With r²SCAN+rVV10 shifted to the HSE06 gap, we obtain for BaHTe in No. 160 a RI (long-wavelength limit) of 2.36, an ion-clamped dielectric constant of 5.56, a n at 589 nm of 2.55, a Δn(λ → ∞) of 0.065, a birefringence at 589 nm of 0.088 and an Abbe coefficient of 8.7.